* monoclinic Cd2BaCs2O4 (C2/m, no. 12), (010) slab, film thickness 7.9 Å: SCAN+rVV10 (remark: doubtful: it includes the strain energy of another functional's geometry) E_surf 0.57 J m⁻²
* tetragonal CuSmSb2 (P4/nmm, no. 129), (100) slab, film thickness 4.3 Å: PBEsol+SOC E_surf 0.75 J m⁻²
* Ba2AuP (Fm-3m), (110) surface, 11.0 Å film: PET-MAD-S 1.6+D3(BJ) (machine-learned potential) E_surf 0.71 J m⁻²
* orthorhombic BiAsSe (Pnma, no. 62), (110) slab, film thickness 3.5 Å: mBEEF (remark: doubtful: it includes the strain energy of another functional's geometry) E_surf 0.21 J m⁻²
* hexagonal Al3AgTa2 (P63/mmc, no. 194), (10-10) slab, film thickness 9.0 Å: HSE (remark: doubtful: it includes the strain energy of another functional's geometry) E_surf 2.20 J m⁻²
* tetragonal Ga2Rh2Y (P4/nmm, no. 129), (100) slab, film thickness 8.4 Å: r²SCAN+SOC (remark: doubtful: it includes the strain energy of another functional's geometry) E_surf 1.48 J m⁻²
* tetragonal LaMg4Ca3 (P4/mmm, no. 123), (110) slab, film thickness 11.1 Å: MACE-MPA-0 (machine-learned potential) E_surf 0.56 J m⁻²
* monoclinic Cd3O2Cl2 (P21/c, no. 14), (001) slab, film thickness 11.9 Å: PET-MAD-S 1.6 (machine-learned potential) E_surf 0.71 J m⁻²
* hexagonal Zn3Au3Ca (P63/m, no. 176), (11-20) slab, film thickness 8.3 Å: HSE (remark: doubtful: it includes the strain energy of another functional's geometry) E_surf 0.90 J m⁻²
* rhombohedral InAgSe2 (R3m, no. 160), (11-20) slab, film thickness 6.5 Å: MACE-MPA-0 (machine-learned potential) E_surf 0.23 J m⁻²
* monoclinic Sn5S6 (C2/m, no. 12), (010) slab, film thickness 16.9 Å: r²SCAN+rVV10 E_surf 0.58 J m⁻²
* orthorhombic BiSnPt2 (Pmmn, no. 59), (001) slab, film thickness 14.8 Å: PET-OMAD-S (machine-learned potential) E_surf 0.56 J m⁻²
* rhombohedral WVNb2C3 (R3m, no. 160), (11-20) slab, film thickness 7.7 Å: r²SCAN E_surf 2.99 J m⁻²
* tetragonal Zn3CrZr4 (P4/mmm, no. 123), (110) slab, film thickness 9.3 Å: GGA-PBEsol E_surf 1.88 J m⁻²
* monoclinic AlGa2InO6 (C2/c, no. 15), (001) slab, film thickness 7.8 Å: r²SCAN+rVV10 (remark: doubtful: it includes the strain energy of another functional's geometry) E_surf 1.66 J m⁻²
* cubic CuPd2Mg (Fm-3m, no. 225), (110) slab, film thickness 10.7 Å: r²SCAN E_surf 1.42 J m⁻²
* rhombohedral CaSb (R3m, no. 160), (11-20) slab, film thickness 9.7 Å: GGA-PBEsol E_surf 0.74 J m⁻²
* orthorhombic Ga3PAs2 (Cmc21, no. 36), (010) slab, film thickness 10.2 Å: GGA-PBEsol E_surf 0.59 J m⁻²
* tetragonal GaZn3Ba (I4mm, no. 107), (100) slab, film thickness 9.0 Å: r²SCAN E_surf 0.79 J m⁻²
* monoclinic LiP (P21/c, no. 14), (010) slab, film thickness 9.8 Å: r²SCAN+rVV10 E_surf 0.89 J m⁻²
* orthorhombic BaSe3 (Cmcm, no. 63), (001) slab, film thickness 14.6 Å: PET-OMAD-S (machine-learned potential) E_surf 0.21 J m⁻²
* MgPt2Al (P4/mmm), (110) surface, 10.2 Å film: r²SCAN+SOC (remark: doubtful: it includes the strain energy of another functional's geometry) E_surf 1.58 J m⁻²
* orthorhombic AlNbHf2 (Cmcm, no. 63), (010) slab, film thickness 14.8 Å: GGA-PBEsol E_surf 2.20 J m⁻²
* tetragonal Ga2Co3Fe (P4/mmm, no. 123), (101) slab, film thickness 8.1 Å: HSE (remark: doubtful: it includes the strain energy of another functional's geometry) E_surf 1.86 J m⁻²